Computed values

Compound & Space group & Method & Result \\
\hline
Ge in Si(001) at −1% strain under As at Δμ = −0.08 eV & - & LDA & specific surface energy 0.457 J m-2; chemical potential Δμ at clearing -0.947 eV; average of the surface stress 1.90 N/m; distance in μ from phase coexistence 0.87 eV; seg. energy -0.00720 eV \\
F|Ge2|CH3 at −2.5% strain with 22×10¹² holes per cm² & - & LDA (charged gate) & ΔE_g (Stark) 12 meV; gate voltage -4.44 V; capacitive equivalent oxide thickness (CET) 1.76 nm \\
HfO2: polar orthorhombic HfO2 with 1 N, 1 Zr and 3 H added, and 1 Hf and 1 O removed, in charge state +2, structure cea280 & - & PBEsol & energy relative to the initial configuration -0.30 eV \\
Zn2GaSe3Br & P1 & the study of doping limits (r2SCAN, against HSE06's band edges) & E_pin(p-type) − E_VBM 0.83 eV; n-type doping limit below the CBM 0.88 eV; min(n-type doping limit below CBM, p-type doping limit above VBM) 0.83 eV \\
Ca2BiBr & R-3m & r2SCAN+rVV10 & ρ_calc 4.76 g/cm^3; energy relative to competing phases 85 meV per atom; cohesive energy 3.59 eV/atom \\
ordered Ba0.25Ca0.75Te & R-3m & r2SCAN+rVV10 & calculated E_gap 1.72 eV \\
OsBe2Si & Fm-3m & a learned potential, on a structure that the potential relaxed and DFT didn't & mean atomic volume of the structure optimised with a machine-learned potential and not with DFT 10.40 Å³/atom; energy of formation ΔE_f from a machine-learned interatomic potential at the geometry optimized with that potential rather than DFT 0.178 eV/atom; MLIP energy above competing phases (MLIP-relaxed structure, no DFT relaxation) 578 meV per atom \\
silicon (dopant: boron, concentration: 10^19.4 atoms/cm³, growth temperature: 1200 °C) & - & HSE (25% exact exchange in Si, 33% in Ge) defect energies with mass action & log₁₀ of the hole density in cm⁻³ 19.40; solute supersaturation Δμ -0.131 eV \\